Computed values

formula & symmetry & case & method & remark & result & observed \\
\hline
Ta₂O₅ & Cmmm, No. 65 & manganese substitutional on tantalum (Mn_Ta), site fraction 1/12 & r²SCANh & - & computed width of the largest electronic gap close to EF 1.521 eV; computed occupied-unoccupied gap 0.307 eV; M_tot per cell 2 μ_B; largest local spin magnetic moment μ_spin 2.731 μ_B & undoped Ta2O5 (phase not stated): band gap = 4.0 eV \\
In₂ZnIr & P6₃/mmc, No. 194 & - & MACE-MPA-0 (machine-learned potential) & - & single-crystal elastic constant C44 25.28 GPa; Poisson's ratio (Hill) 0.369; polycrystalline longitudinal sound velocity 3.726 km/s; transverse wave speed cT in a polycrystalline solid 1.697 km/s; θD from the mean sound velocity 214.1 K & - \\
Ag₅CuTi₄ & Amm2, No. 38 & - & HSE06 & - & computed bandgap 0.00 eV & - \\
ordered Pt₂Ge₀.₂Si₀.₈ & P-1, No. 2 & tin substitutional on silicon (Sn_Si) (site 2 of 2), site fraction 1/8 & GGA-PBEsol & - & substitution energy 1.06 eV & - \\
IrSc₆O₁₂ & R-3, No. 148 & - & HISS & - & net spin moment 0.16 μB per atom & - \\
Pt₃ScLa₂Si₄ & P-4m2, No. 115 & - & v2-sregTM & - & average DOS within approximately ±0.4 eV of the Fermi level 0.421 states/eV per atom & - \\
Sc₂GeTe (11-20) & R3m, No. 160 & thickness t = 4.0 Å & r²SCAN & - & electron affinity (EA) 3.91 eV & - \\
ordered SnSe₀.₂₅S₀.₇₅Te & Cm, No. 8 & - & LDA & - & average DOS within approximately ±0.4 eV of the Fermi level 0.303 states/eV per atom & - \\
La₂Sr (10-11) & P-3m1, No. 164 & thickness t = 9.3 Å & r²SCAN+D4 & - & average DOS within approximately ±0.2 eV of the Fermi level 1.639 states/eV per atom & - \\
AlB2-type YB2 & P6/mmm & Ba substituting for Y, 1 in 8 & GGA-PBEsol & - & substitution energy 4.63 eV & - \\
Li4Ca3Si2N6 & C2/m & P substituting for N (4-fold site), 1 in 12 & HISS & - & computed width of the largest electronic gap close to EF 3.758 eV; computed occupied-unoccupied gap 3.758 eV & - \\
Ti₅Si₄ & P4₁2₁2, No. 92 & gallium substitutional on silicon (Ga_Si) (site 2 of 2), site fraction 1/16 & r²SCAN & - & substitution energy 0.76 eV & - \\
RuTaGe (11-20) & P-6m2, No. 187 & thickness t = 4.3 Å & GAM & - & specific surface energy 2.31 J m⁻² & - \\
Ge₂Si (101) & I4₁/amd, No. 141 & slab thickness 3.9 Å, H-passivated & AM05 & - & electron affinity (EA) 2.71 eV & - \\
PdIr₂Fe (11-20) & R-3m, No. 166 & thickness t = 6.7 Å & GGA-PBEsol & - & workfunction 4.77 eV & - \\
Al₄Ru₅Nb (110) & P4/mmm, No. 123 & thickness t = 8.6 Å & HSEsol+SOC & doubtful: it includes the strain energy of another functional's geometry & specific surface energy 2.77 J m⁻² & - \\
Pb₂AlNaO₆ & R3, No. 146 & neutral aluminum antisite on the lead site (Al_Pb) (site 2 of 2), 40-atom simulation cell & HSE06 & doubtful & computed width of the largest electronic gap close to EF 0.894 eV & - \\
MnMgRb₂F₆ & P4/mmm, No. 123 & neutral native manganese interstitial (Mnᵢ), 30-atom simulation cell & r²SCAN & not the ground state & largest atomic shift in the host crystal 1.182 Å & - \\
CdK₂O₂ (010) & Pbcn, No. 60 & thickness t = 9.2 Å & HISS & - & ionisation energy 4.42 eV & - \\
W₃TaSSe₇ & Cm, No. 8 & tellurium substitutional on selenium (Te_Se) (site 4 of 7), with 14.3% tellurium & optB86b-vdW & - & average DOS within approximately ±0.4 eV of the Fermi level 0.310 states/eV per atom & - \\
BeCdSe2 & Pmn21 & (100) surface, 9.7 Å film & WC & doubtful: it includes the strain energy of another functional's geometry & specific surface energy 0.47 J m⁻² & - \\
MnS6F2 & C2/m & - & PBEsol+DMFT & not the ground state & maximum long-time d-shell magnetic moment in the paramagnetic phase 4.900 μ_B; instantaneous d-shell moment (maximum over sites) 4.910 μ_B & - \\
Zn₂Ni₅As (100) & I4/mmm, No. 139 & thickness t = 3.6 Å & GGA-PBEsol & - & specific surface energy 1.87 J m⁻² & - \\
Al5As2Sb3 & Cm & (010) surface, 4.2 Å film & HSE06 & - & mean nearest-neighbor separation 2.486 Å; slab thickness between the outermost nuclei 3.045 Å; min. internuclear distance 2.389 Å & - \\